Simulation summary

Crystal; System; Method; Remark; Molecular adsorption energy, E(surface + molecule) − E(surface) − E(molecule) [eV]
(101) face of α-cristobalite (SiO2) bearing 4.9 single silanol groups per square nanometer; "MoO2Cl2 adsorbed on a full inhibitor layer of (dimethylamino)trimethylsilane (bound by SiMe3(NMe2) + H* → SiC3H9* + C2H7N; 2.5 per nm²), less one molecule per cell,, 1.63 nm² surface unit cell"; optB88-vdW//r²SCAN+rVV10; not checked against measurements; -0.81